Calculated properties

Formula & Space group & Case & Method & Result \\
\hline
Al₂Ga₂Sr₂TeS₇ & Cm, no. 8 & uniaxially strained by +2.4% along [100], zero transverse strain & GGA-PBEsol & strain energy Es 2.299 meV atom⁻¹; uniaxial stress (+ tensile, − compressive) 1.241 GPa \\
PtWZr₆ & I4/mmm, no. 139 & uniaxially strained by -0.8% along [110] & PET-MAD-S 1.6 (machine-learned potential) & strain energy Es 0.422 meV atom⁻¹; uniaxial stress (+ tensile, − compressive) -0.814 GPa \\
Al₆PAs₅ & C222, no. 21 & (001) biaxial strain, ε = +0.75% & GFN1-xTB (tight binding) & strain energy Es 0.612 meV atom⁻¹; direction-averaged in-plane stress σip (positive for tension) 0.592 GPa \\
AlAg₂AsS₄ & P1, no. 1 & (001) biaxial strain, ε = +1.6% & PET-MAD-S 1.6 (machine-learned potential) & strain energy Es 1.462 meV atom⁻¹; direction-averaged in-plane stress σip (positive for tension) 0.558 GPa \\
silver aluminum oxide & Pna2₁, no. 33 & shear strain of +2.4% between the [001] and [010] directions & GGA-PBEsol & strain energy Es 0.694 meV atom⁻¹; shear stress component 0.736 GPa \\
ZnBaTe₂O₇ & Ama2, no. 40 & (001) biaxial strain, ε = -3% & r2SCAN meta-GGA & strain energy Es 17.21 meV atom⁻¹; direction-averaged in-plane stress σip (positive for tension) -6.753 GPa \\
WFr₂OCl₅ & I4mm, no. 107 & (001) biaxial strain, ε = +2% & GGA-PBEsol & strain energy Es 1.281 meV atom⁻¹; direction-averaged in-plane stress σip (positive for tension) 0.268 GPa \\
BiScO₃ & Cc, no. 9 & (001) biaxial strain, ε = +3% & PET-OMAD-S (machine-learned potential) & strain energy Es 9.669 meV atom⁻¹; direction-averaged in-plane stress σip (positive for tension) 3.611 GPa \\